Simulation summary

a single W adatom on Ru(0001) with a quarter monolayer of N by PBEsol (remark: the added element's arrangement is assumed) -> distance to the closest N atom at the energetically most favorable site 1.88 Å, vertical adatom height in the most favourable adsorption site, referenced to the clean surface's outermost atom 0.82 Å, Bader charge at the lowest-energy site 0.83 e, adatom local spin magnetic moment, magnitude, by Hirshfeld analysis at the energetically most favourable site 0.00 μB
perovskite BaZrO₃ with 2 substitutional Gd_Ba and 1 V_Ba in 8 formula units, lowest-energy arrangement found, fully relaxed cell, space group Pmm2, pseudocubic a ≤ b ≤ c by r2SCAN+rVV10 (remark: not checked against measurements; the cell is polar, so this may be a frozen ferroelectric's response; includes local shifts around the defects) -> ionic polarisation (point-charge model, formal valences) 18.2 μC cm⁻²